Computed values

We ran r²SCAN ΔSCF on r²SCAN+rVV10 geometries on an O atom (in CH3O; bonded to C, and to 3 Ta of the surface) of reacted MeOH (split into CH3O (on Ta) and H (on Ta)) on bare θ-TaN(0001), ending in Ta (adsorbate coverage of 1.12 per nm²) (remark: not checked against measurements; the surface is metastable, as it has a lower form; other products may be lower) and found that its core-level O 1s binding-energy shift (relative to O bonded to H and C in gaseous MeOH, after adding the adsorbate-free surface's work function) is -1.33 eV, its initial-state part of the O 1s shift (relative to O bonded to H and C in gaseous MeOH, after adding the adsorbate-free surface's work function) is 3.01 eV and its final-state (screening) part of the O 1s shift (relative to O bonded to H and C in gaseous MeOH, after adding the adsorbate-free surface's work function) is -4.34 eV. When substitutional As on the Cd site in Mg3CdTe4 [P-43m] (ordered phase of the alloy) is calculated with r²SCAN+rVV10 with HSE06 band edges (remark: spin-orbit coupling matters here, and is left out; the host's gap may be too narrow), the transition level above valence band (+1/0) is 1.62 eV, the transition level below conduction band (+1/0) is 1.13 eV, the transition level above valence band (0/-1) is 2.05 eV and the transition level below conduction band (0/-1) is 0.70 eV. We ran r²SCAN+rVV10 on a gain peak (mostly the N-H stretch of weakly hydrogen-bonded NH2 bonded to Hf and Si) in the infrared difference spectrum (after less before, reacting groups only, field normal to the surface, 20 cm-1 line width) of the step N-H* + HfBr4 → N-HfBr3* + HBr on β-Si3N4(0001) with 6.0 NH2 and 6.0 NH per nm² (1.5 nm² cell) (remark: not checked against measurements; the product may have lower forms) and found that its infrared intensity gained (per cell, as that of one line of the same height) is 41 km/mol. When AlH(CH3)2 adsorbed on Al-terminated RuAl(100) precovered with 2.5 Me-amd per nm² (1.61 nm² cell, Me-amd: N,N'-dimethylacetamidinate) is calculated with RPBE//rev-vdW-DF2 (remark: the same calculation in rev-vdW-DF2 missed its lab check on clean surfaces), the adsorption energy (negative if bound) is -0.18 eV. We ran DFT (r2SCAN) on Ru substituting for Al at the coincidence interface of Al-terminated θ-CuAl2(001) with Ti(0001) (solute coverage 1 atom per 1.08 nm², 3:15 coincidence cell, 15° rotation, Ti strained 0.1% and -3.6%) (remark: this method missed its lab check; an idealized interface, with no sites tried inside the Ti; the partner has distorted; the host has moments that may be an artifact; the interface was relaxed in a higher electronic state; the conductor would break within itself first; the fracture surfaces are metastable) and found that its Rice-Wang change in the work of separation per solute atom (negative if embrittling) (solute on the CuAl2 fracture surface) is 0.85 eV and its change in the work of separation per area (solute on the CuAl2 fracture surface) is 0.13 J/m². When zinc blende Al0.75Sc0.25N with Be on 8.33% of the cation sites and O on 8.33% of the anion sites (stress-free, one quasi-random Al32Sc12Be4N44O4 cell) is calculated with DFT (PBEsol) (remark: not checked against measurements), the energy relative to the wurtzite phase is 89.6 meV per formula unit. When the saddle point for the gas-phase Al(C2H5)3 + O → Al(CH3CH)(C2H5)2 + OH abstraction reaction (on the triplet potential energy surface) is calculated with ωB97X-D3(BJ), the magnitude of the imaginary frequency is 1604 cm-1, the Al-O distance (additional bond between the two reactants) is 1.77 Å, the Al-O Mayer bond order (additional bond between the two reactants) is 0.99, the total Hirshfeld charge on the first reactant's atoms is 0.35 e and the net spin population on the first reactant's atoms is 1.40. When the etch step (*O)SiCl3 + HCl(g) → *OH + SiCl4(g) (HCl breaking the last Si-O back bond; once the site has reacted with 2 HCl) on α-cristobalite SiO2(101) with 4.9 single silanols per nm² (1.63 nm² cell) is calculated with HSE06-D3(BJ)//r²SCAN+rVV10 with a ωB97M-V cluster correction (remark: r2SCAN+rVV10 missed its lab check on barriers), the activation barrier (from the adsorbed state) is 1.99 eV, the transition-state energy (relative to the separated reactants) is 1.50 eV and the reverse barrier (from the adsorbed products) is 1.36 eV. We ran DFT (r2SCAN) on an In atom (with a share of the trapped electrons; neighbours O at 2.14, 2.19, 2.23, 2.27 and 2.44 Å; nearest metal Ga at 3.14 Å; 2.06 Å from the defect) at an O vacancy (charge 0; the missing O was bonded to 2 In and 2 Ga; nearest metals Ga at 1.6 Å, In at 2.1 Å, Ga at 2.2 Å, In at 2.4 Å and Ga at 3.4 Å) in amorphous indium-gallium oxide (2:1 In:Ga) (remark: not checked against measurements; a learned potential made the glass; the structure isn't a minimum in HSE06; with the core hole its sign may differ) and found that its initial-state In 1s binding-energy shift (relative to its element's mean in the defect-free film) is 0.60 eV and its initial-state In 1s binding-energy shift (relative to the same atom without the defect) is 0.16 eV. We ran B3LYP-D4/C-PCM on the intermediate of acidic H3O⁺ hydrolysis breaking the In–P bond of the InP model cluster In(OH)2(H2O)-PH2 in water (4 further explicit waters, etchant at 1 mol/L, hydrolysis; at this point: with the bond whole and no new group other than water on the metal) and found that its In-P distance (bond to the leaving group) is 2.711 Å. We ran harmonic transition-state theory on RPBE//rev-vdW-DF2 on the elementary step (CH3)3CNH2* → (CH3)3CNH* + H* on (CH3)3CN-covered Mo(110) with 2.9 preadsorbed (CH3)3CN per nm² (lateral cell area: 1.75 nm²) (remark: may be too fast, as any rise to the separated fragments isn't counted) and found that its log10 of the reaction probability per collision from the gas (300 °C, if the layer doesn't block it) is -25.4. When substitutional Be on the Mg site in MgZnO2 [Pmc21] (ordered phase of the alloy) is calculated with DD-RSH-CAM, the emission width at 300 K (electron capture at charge +1) is 0.76 eV. We ran transition-state theory on RPBE//r²SCAN+rVV10 on the reaction O-Y(C5H5)2* + H2O → O-Y(C5H5)(OH)* + CpH (co-reactant's ligand exchange; following O-H* + YCp3 → O-Y(C5H5)2* + CpH; the grafted Y is bonded to one O and one OH of the surface) on hydroxylated (111) surface of bixbyite-type Y2O3, bearing 3.1 bridging OH groups per square nanometre (lateral cell area of 1.94 nm²) (remark: r2SCAN+rVV10 missed its lab check on barriers; the barrier may be largely the molecule's release from another site) and found that its log10 of the rate of crossing the barrier in s⁻¹ (from the gas at 1 Torr, per free site, 200 °C) is -0.3, its log10 of the rate of crossing the barrier in s⁻¹ (from the gas at 1 Torr, per free site, 300 °C) is 0.2, its log10 of the rate of crossing the barrier in s⁻¹ (from the gas at 1 Torr, per free site, 400 °C) is 0.6, its log10 of the rate constant of crossing the barrier in s⁻¹ (from the adsorbed state, 100 °C) is 2.9, its log10 of the rate constant of crossing the barrier in s⁻¹ (from the adsorbed state, 200 °C) is 5.0 and its log10 of the rate constant of crossing the barrier in s⁻¹ (from the adsorbed state, 300 °C) is 6.4. When substitutional Rh on the Ga site in beta-Ga2O3 (6-fold O-coordinated Ga site, mean distance 2.00 Å, total magnetic moment 1 μB for q = +1 and 0 μB for q = 0) is calculated with HISS, the mass-weighted displacement ΔQ between the charge states (+1/0) is 1.23 amu^½ Å and the largest displacement of an atom between the charge states (+1/0) is 0.08 Å. We ran DD-PBE0 on HSE06 geometries on a substitutional Au dopant in C [Fd-3m] (charge -1, spin 1, about C3v symmetry, nucleus: C with 4 C at 1.52 to 1.55 Å, 3.94 Å from the atom with the most spin, mean of 6 alike) and found that its isotropic ¹³C hyperfine coupling a is 18.1 MHz, its axial ¹³C hyperfine coupling b (A∥ = a + 2b) is 1.80 MHz and its net spin on the atom (in its Voronoi cell) is 0.030 electrons. We ran DFT (r2SCAN) on an O atom (bonded to 1 In, 1 Ga and 1 Zn; to 2 In and 2 Zn without the defect; 2.77 Å from the defect) at interstitial H (charge -1; as a hydroxyl; nearest metals Zn at 2.4 Å, Ga at 2.4 Å, In at 2.7 Å, Zn at 2.8 Å and Zn at 2.8 Å) in In-Ga-Zn oxide (amorphous, 1:3:2 metal atomic ratio) (remark: such values missed their lab check; a learned potential made the glass; metals trap two of the electrons, and in HSE06 such forms are almost never as stable as charge +1) and found that its quadrupole coupling C_Q of ¹⁷O is 4.06 MHz and its field-gradient asymmetry η is 0.14.